DFT results

compound, symmetry, case, method, remark, result
Mo1 O3 Y1, Pnma, -, r2SCAN+D3(BJ)-ATM, not the ground state, highest spin magnetic moment among all atomic sites 1.898 μ_B
I6 Na2 Ru1, R-3, -, LDA, -, highest spin magnetic moment among all atomic sites 1.114 μ_B
F6 Mn1 Zr1, Fm-3m, fixed MnTiF6 cell, TPSS, -, highest spin magnetic moment among all atomic sites 4.579 μ_B
Co1 Cu2 N1 Pd1, P4/mmm, -1.5% isotropic strain within the (001) plane, r2SCAN+SOC, -, highest spin magnetic moment among all atomic sites 1.670 μ_B; magnitude of the largest atomic orbital magnetic moment 0.109 μ_B